Calculated properties

r2SCAN gives rhombohedral ScMoC₂ (space group R3̄m, #166) an elastic constant (C11) of 511 GPa, an elastic constant (C12) of 120 GPa, an elastic constant (C13) of 144 GPa, an elastic constant (C33) of 472 GPa, an elastic constant (C44) of 188 GPa and an elastic constant (C14) of 34.3 GPa.

r2SCAN predicts that tetragonal FeRh₃Zn₂ (space group P4/mmm, #123) has a shear modulus of 92.1 GPa, a Young's modulus of 240 GPa, a Poisson ratio of 0.30, a density of 10.3 g/cm³, a hydrostatic bulk modulus of 203 GPa and a universal anisotropy index of 0.44.

r2SCAN + spin-orbit coupling predicts that monoclinic AlWO₄ (space group C2/m, #12) has a valence spin splitting of 0.00 meV, a valence spin splitting coefficient α of 0.00 eV Å, a conduction spin splitting of 0.00 meV and a conduction spin splitting coefficient α of 0.00 eV Å.

r2SCAN predicts that La2AuZn16 (space group R3m) has an energy of formation of -0.32 eV/atom.